DFT results

Within r²SCAN, Ge at the Σ7 (321)[$\bar{1}$11] symmetric tilt grain boundary in bcc Mo (0.93 nm² per solute atom) (remark: only its sign was checked against measurements) is found to have a Rice-Wang change in work of separation per solute atom, solute at its most stable site on either fracture surface (negative if embrittling) of -1.17 eV and a solute-induced change in work of separation, with the solute at its most stable site on either fracture surface of -0.20 J m⁻².